compound; case; functional; remark; minimum bond length from adsorbed-species hydrogen to surface iridium [Å]; I–H bond length in the adsorbate [Å]
HI on CH2CHCH2/Ir(111) at a precoverage of 2.9 CH2CHCH2/nm²; surface cell area 1.03 nm²; rev-vdW-DF2; an adsorbed state may be short-lived; 1.74; 2.07